DFT results

When RhPt2Cu in R-3m is calculated with r2SCAN meta-GGA, the Im ε<sub>inter</sub> at ħω = 3 eV is 12 and the Im ε<sub>inter</sub> at ħω = 5 eV is 4.4.